Computed values

Formula  Case  Method  Remark  Result
interstitial H in amorphous In2O3  180-atom sample no. 7  HISS + transition-state theory with r2SCAN prefactors  a learned potential made the glass; the activation energy is too high, to judge by measurements  Ea of defect diffusion in charge state +1, 100–400 °C 1.22 eV; log10 of the diffusion prefactor in cm²/s (charge +1, 100 to 400 °C) -1.7
O-vacancy defect in a-In-Ga-Zn-O of metal composition In:Ga:Zn = 3:1:2 (atomic)  N = 168 atoms, sample 4  DD-PBE0 + transition-state theory with r2SCAN prefactors  a learned potential made the glass; not checked against measurements; corrected for the glass's own relaxation  Ea of defect diffusion in charge state +2, 100–400 °C 1.78 eV; log10 of the diffusion prefactor in cm²/s (charge +2, 100 to 400 °C) -0.5
amorphous InGaZnO4 with an O vacancy, quenched at a rate of 3 K/ps  N = 168 atoms, sample 2  HISS + transition-state theory with r2SCAN prefactors  a learned potential made the glass; not checked against measurements; corrected for the glass's own relaxation  Ea of defect diffusion in charge state +2, 100–400 °C 1.87 eV; log10 of the diffusion prefactor in cm²/s (charge +2, 100 to 400 °C) 1.0
H at an interstitial site in amorphous In-Zn oxide (In:Zn = 5:1 at. ratio)  N = 174 atoms, sample 4  r2SCAN + transition-state theory  a learned potential made the glass; the activation energy is too high, to judge by measurements  Ea of defect diffusion in charge state +1, 100–400 °C 1.28 eV; log10 of the diffusion prefactor in cm²/s (charge +1, 100 to 400 °C) -1.6
an O vacancy in amorphous In-Ga-Zn oxide (In:Ga:Zn = 4:1:1)  174-atom sample no. 3  HSE06 + transition-state theory with r2SCAN prefactors  a learned potential made the glass; not checked against measurements  Ea of defect diffusion in charge state +2, 100–400 °C 1.00 eV; log10 of the diffusion prefactor in cm²/s (charge +2, 100 to 400 °C) -2.3
H_i defect in amorphous In-Ga-Zn oxide, cation ratio In:Ga:Zn = 2:2:1  N = 168 atoms, sample 1  r2SCAN + transition-state theory  a learned potential made the glass; the activation energy is too high, to judge by measurements  Ea of defect diffusion in charge state +1, 100–400 °C 1.29 eV; log10 of the diffusion prefactor in cm²/s (charge +1, 100 to 400 °C) -1.0
O-vacancy defect in a-In-Ga-Zn-O of metal composition In:Ga:Zn = 1:1:2 (atomic)  average of all samples  HSE06 + transition-state theory with r2SCAN prefactors  a learned potential made the glass; not checked against measurements  Ea of defect diffusion in charge state +2, 100–400 °C 1.22 eV
interstitial H in amorphous In-Ga-Zn oxide (In:Ga:Zn = 10:1:1)  177-atom sample no. 3  HISS + transition-state theory with r2SCAN prefactors  a learned potential made the glass; the activation energy is too high, to judge by measurements  Ea of defect diffusion in charge state +1, 100–400 °C 1.30 eV; log10 of the diffusion prefactor in cm²/s (charge +1, 100 to 400 °C) -1.1
H_i defect in amorphous In-Ga-Zn oxide, cation ratio In:Ga:Zn = 3:1:1  N = 168 atoms, sample 8  HISS + transition-state theory with r2SCAN prefactors  a learned potential made the glass; the activation energy is too high, to judge by measurements; the highest saddle's energy is only estimated  Ea of defect diffusion in charge state +1, 100–400 °C 1.59 eV; log10 of the diffusion prefactor in cm²/s (charge +1, 100 to 400 °C) -0.1
H_i defect in amorphous In-Ga-Zn oxide, cation ratio In:Ga:Zn = 1:3:6  N = 154 atoms, sample 5  r2SCAN + transition-state theory  a learned potential made the glass; the activation energy is too high, to judge by measurements  Ea of defect diffusion in charge state +1, 100–400 °C 1.05 eV; log10 of the diffusion prefactor in cm²/s (charge +1, 100 to 400 °C) -2.3
H at an interstitial site in amorphous In-Ga oxide (In:Ga = 1:2 at. ratio)  average of all samples  HISS + transition-state theory with r2SCAN prefactors  a learned potential made the glass; the activation energy is too high, to judge by measurements  Ea of defect diffusion in charge state +1, 100–400 °C 1.48 eV
H_i defect in amorphous In-Ga-Zn oxide, cation ratio In:Ga:Zn = 2:3:1  N = 174 atoms, sample 4  DD-PBE0 + transition-state theory with r2SCAN prefactors  a learned potential made the glass; the activation energy is too high, to judge by measurements  Ea of defect diffusion in charge state +1, 100–400 °C 1.26 eV; log10 of the diffusion prefactor in cm²/s (charge +1, 100 to 400 °C) -2.2